[SevenNet-l3i5 (machine-learned potential)] Mg2HfGeO6 (R3): shear modulus (Hill average) = 77.25 GPa, Young's modulus (Hill average) = 197.2 GPa, elastic constant C11 = 290.0 GPa, elastic constant C12 = 125.2 GPa, elastic constant C13 = 74.17 GPa, elastic constant C33 = 220.2 GPa
[PET-OMat-S (machine-learned potential)] PdFe₂ (No. 12) (remark: not the ground state; doubtful: it relaxed to a cell whose proportions differ from the given one's by over 8%): shear modulus (Hill average) = 20.27 GPa, Young's modulus (Hill average) = 58.21 GPa, highest zone-centre vibration of the computed cell = 266.1 cm⁻¹, Poisson's ratio (Hill average) = 0.436, longitudinal speed of sound in a polycrystal = 4.418 km/s, transverse speed of sound in a polycrystal = 1.490 km/s
[EAM (force field)] TaMo (No. 221): shear modulus (Hill average) = 86.68 GPa, Young's modulus (Hill average) = 229.6 GPa, elastic constant C11 = 312.4 GPa, elastic constant C12 = 170.2 GPa, elastic constant C44 = 98.97 GPa, Poisson's ratio (Hill average) = 0.324
[Stillinger-Weber (force field)] Zn2STe (P-4m2): shear modulus (Hill average) = 33.87 GPa, Young's modulus (Hill average) = 90.18 GPa, elastic constant C11 = 159.1 GPa, elastic constant C12 = 59.64 GPa, elastic constant C13 = 68.14 GPa, elastic constant C33 = 105.0 GPa
[PW91] cubic BaTiO3 (Pm-3m): shear modulus (Hill average) = 112.0 GPa, Young's modulus (Hill average) = 274.3 GPa, elastic constant C11 = 290.6 GPa, elastic constant C12 = 103.9 GPa, elastic constant C44 = 126.4 GPa [experiment: Young's modulus 120 GPa (cubic, ceramic, above Tc), C11 214 GPa (cubic), C12 140 GPa (cubic), C44 119 GPa (cubic); BaTiO3 (P4mm): shear modulus 37 GPa (298 K)]
[SevenNet-0 (machine-learned potential)] Ta₂VRu₃Si₃ (No. 38): shear modulus (Hill average) = 42.67 GPa, Young's modulus (Hill average) = 120.1 GPa
[PBEsol] BeSe (P63/mmc): shear modulus (Hill average) = 30.92 GPa, Young's modulus (Hill average) = 83.71 GPa, energy relative to the zinc blende structure = 433.7 meV/atom, Poisson's ratio (Hill average) = 0.353
[MACE-MPA-0 (machine-learned potential)] hcp Ag (P63/mmc): shear modulus (Hill average) = 27.51 GPa, Young's modulus (Hill average) = 74.02 GPa, elastic constant C11 = 119.4 GPa, elastic constant C12 = 69.78 GPa, elastic constant C13 = 49.57 GPa, elastic constant C33 = 141.8 GPa [experiment: Ag (Fm-3m): shear modulus 30 GPa (bulk), Young's modulus 82.7 GPa (isotropic)]